Calculated properties

KB6 [Pm-3m] was studied in PET-MAD-S 1.6 (machine-learned potential), where its longitudinal speed of sound in a polycrystal equals 10.02 km/s, its transverse speed of sound in a polycrystal equals 6.276 km/s and its elastic Debye temperature equals 934.4 K.

InAlN2 [Pmc21] was studied in DFT-r2SCAN, where its longitudinal speed of sound in a polycrystal equals 7.222 km/s, its transverse speed of sound in a polycrystal equals 3.949 km/s and its elastic Debye temperature equals 560.8 K.

Within DFT-PBEsol, tetragonal Au2MgY [P4/mmm] is found to have a longitudinal speed of sound in a polycrystal of 3.534 km/s, a transverse speed of sound in a polycrystal of 1.754 km/s and an elastic Debye temperature of 216.2 K.

Sr2UZnO6 [Fm-3m] was studied in PET-OMat-S (machine-learned potential), where its longitudinal speed of sound in a polycrystal equals 5.097 km/s, its transverse speed of sound in a polycrystal equals 2.539 km/s and its elastic Debye temperature equals 348.4 K.

TaRuPd4 [F-43m] (on the lattice of TaRuNi4) was studied in SevenNet-0 (machine-learned potential), where its longitudinal speed of sound in a polycrystal equals 6.642 km/s, its transverse speed of sound in a polycrystal equals 2.033 km/s and its elastic Debye temperature equals 299.1 K.

CoAg7 [Fm-3m] (on the lattice of CoPd7) was studied in PET-OMat-S (machine-learned potential), where its longitudinal speed of sound in a polycrystal equals 4.679 km/s, its transverse speed of sound in a polycrystal equals 2.040 km/s and its elastic Debye temperature equals 278.8 K.

Heusler AlCo2Zr (in the unit cell of ZrCo2Ga) was studied in PET-OMat-S (machine-learned potential), where its longitudinal speed of sound in a polycrystal equals 6.038 km/s, its transverse speed of sound in a polycrystal equals 3.285 km/s and its elastic Debye temperature equals 453.6 K.

Within PET-MAD-S 1.6 (machine-learned potential), Hf3Al [Pm-3n] is found to have a longitudinal speed of sound in a polycrystal of 3.799 km/s, a transverse speed of sound in a polycrystal of 2.041 km/s and an elastic Debye temperature of 247.6 K.

Within PET-OMat-S (machine-learned potential), cubic Be4FeGe [F-43m] (in the unit cell of Be4FeSi) is found to have a longitudinal speed of sound in a polycrystal of 8.558 km/s, a transverse speed of sound in a polycrystal of 5.303 km/s and an elastic Debye temperature of 857.5 K.

Within SevenNet-0 (machine-learned potential), cubic Au4CaMg [F-43m] is found to have a longitudinal speed of sound in a polycrystal of 2.999 km/s, a transverse speed of sound in a polycrystal of 0.926 km/s and an elastic Debye temperature of 114.2 K.

Within DFT-r2SCAN, MnNiSn [P63/mmc] is found to have a longitudinal speed of sound in a polycrystal of 4.313 km/s, a transverse speed of sound in a polycrystal of 2.077 km/s and an elastic Debye temperature of 280.2 K.

cubic GaIr7 [Fm-3m] was studied in PET-MAD-S 1.6 (machine-learned potential), where its longitudinal speed of sound in a polycrystal equals 4.808 km/s, its transverse speed of sound in a polycrystal equals 2.747 km/s and its elastic Debye temperature equals 375.5 K.